tetragonal B2 O6 Th1 Zn1 (I$\bar{4}$2d)
functional: r2SCAN
ε$_{misfit}$ on Ge(001) (best match with symmetry retained): 3.6 %